crystal, space group, case, functional, result
monoclinic Os3YO9, P2_1/m, -, DFT (r2SCAN), nearest-neighbour Os–O distance 1.84 Å; nearest-neighbour Y–O distance 2.27 Å
monoclinic Pt5Rh5Ru2, C2/m, -, DFT (r2SCAN), mean Ru Bader volume 13.2 Å3; mean Rh Bader volume 13.6 Å3; mean Pt Bader volume 15.6 Å3
triclinic C15H15NO5, P-1, -, r2SCAN + SOC, spin splitting of the valence band 0.00 meV; coefficient α of the SOC-induced valence-band spin splitting 0.00 eV Å; spin-splitting energy ΔE (CB) 0.00 meV; linear spin-splitting coefficient of the conduction band 0.00 eV Å
HfZrCO, R3m, -, DFT (r2SCAN), Hf 5d orbital occupancy per atom 2.6; barycentre of the filled part of the Hf 5d band referenced to the Fermi energy -4.44 eV; Zr 4d orbital occupancy per atom 2.7; barycentre of the filled part of the Zr 4d band referenced to the Fermi energy -3.86 eV; C 2p orbital occupancy per atom 3.3; barycentre of the filled part of the C 2p band referenced to the Fermi energy -4.14 eV
tetragonal PtPd3Ca2Si4, P-4m2, -, DFT (r2SCAN), Ca-3d N(EF) per eV per Ca atom 0.36; Pd-4d N(EF) per eV per Pd atom 0.23; Pt-5d N(EF) per eV per Pt atom 0.45; Si-3p N(EF) per eV per Si atom 0.43
Ti5Ir3, P63/mcm, -, DFT (r2SCAN), enthalpy of formation -0.77 eV per atom
hexagonal Ga2Yb, P6/mmm, -, DFT (r2SCAN), single-crystal elastic constant C11 153 GPa; single-crystal elastic constant C12 35.7 GPa; single-crystal elastic constant C13 46.5 GPa; single-crystal elastic constant C33 42.1 GPa; single-crystal elastic constant C44 56.6 GPa
orthorhombic AuTi2N, Cmcm, -, DFT (r2SCAN), electric field gradient Vzz at N 0.78 ×10²¹ V/m²; asymmetry parameter of the electric field gradient at N 0.39; magnitude of e²qQ/h at the N site 0.386 MHz; highest-frequency N NQR line 0.327 MHz
trigonal Ca3Pd9B2Bi, P-3m1, -, DFT (r2SCAN), plasma frequency 2.07 eV; root-mean-square Fermi velocity 4.49 ×10⁵ m/s; figure of merit ρ0λ 55.6 ×10⁻¹⁶ Ω m²; plasma frequency along the direction where it is lowest 1.99 eV; largest principal value of ωp 2.11 eV; best-axis ρλ 53.8 ×10⁻¹⁶ Ω m²
hexagonal InTa2B, P6_3/mmc, -, DFT (r2SCAN), real dielectric function ε1(633 nm) 5.4; imaginary part of the relative permittivity at 633 nm 17
orthorhombic Ga6IrCo5, Cmmm, -, DFT (r2SCAN), DOS at EF 0.27 per eV per atom
tetragonal Sn3Pt4MnBa2, P-4m2, 119Sn Mössbauer spectrum, DFT (r2SCAN), mean isomer shift δ with respect to CaSnO3 or SnO2 1.75 mm/s
orthorhombic MgBiF5, Immm, -, DFT (r2SCAN), mean Bi Bader volume 18.2 Å3; mean Mg Bader volume 4.4 Å3; mean F Bader volume 16.8 Å3
rhombohedral SrZn3C4O12, R32, -, DFT (r2SCAN), electron band mass 1.00 m0
cubic ZnY4Sb, F-43m, -, DFT (r2SCAN), enthalpy of formation -0.55 eV per atom
trigonal ScCsGeCl6, P312, -, r2SCAN+rVV10, electron DOS effective mass 29 m0; effective density of states in the conduction band at 300 K 4e+21 cm⁻³; energy separation to the next conduction band 0.00 eV; hole effective mass 24 m0; DOS effective mass m*_DOS (holes) 22 m0; effective DOS Nv (T = 300 K) 2.6e+21 cm⁻³